Computed values

Iridium diffusing interstitially in Ta5N6 [P63/mcm] was studied in r²SCAN (remark: not checked against measurements; the ideal crystal is unstable in this method; may be a little too low, as the path may rely on the cell's periodic images), where its activation energy for migration within the (001) plane equals 2.89 eV, its upper bound on the migration barrier for three-dimensional diffusion equals 4.16 eV and its solution energy at the highest saddle point, relative to bulk Ir equals 8.29 eV.
Within RPA+rSE@PBEsol//r2SCAN+rVV10, SiMe3(OMe) adsorbed on bare monoclinic HfO2(-111) (coverage 0.76 per nm², intact) (remark: not checked against measurements) is found to have an energy of adsorption, negative when adsorption is favorable of -1.41 eV.
Within optB88-vdW//rev-vdW-DF2, the reaction Hf(N(CH3)2)(NH2)(Cp)* + H* → Hf(NH2)(Cp)* + HN(CH3)2* on Hf/N-terminated HfN(100) (remark: this method puts whole depositions too far uphill) is found to have a surface reaction energy ΔE, each adsorbate in its own cell of 1.03 eV.
Within r2SCAN ΔSCF, a Zn atom (neighbours O at 1.87, 1.94 and 1.95 Å; nearest metal Zn at 2.79 Å; 2.41 Å from the defect) at an O vacancy (charge +2; the missing O was bonded to 4 Zn; nearest metals Zn at 2.1 Å, Zn at 2.4 Å, Zn at 2.5 Å, Zn at 2.5 Å and Zn at 3.0 Å) in amorphous gallium zinc oxide with an atomic Ga:Zn ratio of 1:5 (remark: not checked against measurements; a learned potential made the glass; without the cell's charged background, about 0.2 eV higher per unit of positive charge) is found to have a Zn 2p binding energy relative to the average for zinc in the defect-free film of 1.08 eV.